First-principles data

With PET-OMat-S (machine-learned potential), we obtain for MgCu2Zn3Si2 (space group P3m1) a formation energy from the elements of 0.05 eV/atom.
With PET-OMat-S (machine-learned potential), we obtain for Al2NiVMn2Ti2 (space group P-4m2, #115) (remark: doubtful: it relaxed to a cell whose proportions differ from the given one's by over 8%) a formation energy from the elements of -0.31 eV/atom.
With PET-OMat-S (machine-learned potential), we obtain for ZnFe6Si (space group R-3m, #166) a formation energy from the elements of -0.12 eV/atom.
With GGA-PBEsol, we obtain for Ta3SnSi (space group Cmmm) a formation energy from the elements of -0.20 eV/atom.
Calculations on SnVTi2 (space group P4_2/mmc, #131) with TM (remark: doubtful: it includes the strain energy of another functional's geometry) yield a formation energy from the elements of -0.30 eV/atom.
Calculations on AlTaNb (space group P6_3/mmc, #194) with RPA@r2SCAN yield a formation energy from the elements of -0.18 eV/atom.
With PET-OMat-S (machine-learned potential), we obtain for PbCuLa (space group P6_3mc, #186) a formation energy from the elements of -0.44 eV/atom.
With MACE-MPA-0 (machine-learned potential), we obtain for SnInAuTe4 (space group I-4, #82) a formation energy from the elements of -0.23 eV/atom.
With AM05, we obtain for Zn2Cs2AsP (space group P-6m2, #187) (remark: doubtful: it includes the strain energy of another functional's geometry) a formation energy from the elements of -0.36 eV/atom.
Calculations on CoIr3Ru2 (space group Amm2, #38) with LDA (remark: doubtful: it includes the strain energy of another functional's geometry) yield a formation energy from the elements of 0.01 eV/atom.
With SevenNet-l3i5+D3(BJ) (machine-learned potential), we obtain for SnZrHf2S8 (space group P1, #1) a formation energy from the elements of -1.37 eV/atom.
With LDA, we obtain for V2TaC2 (space group P6_3/mmc, #194) (remark: doubtful: it includes the strain energy of another functional's geometry) a formation energy from the elements of -0.41 eV/atom.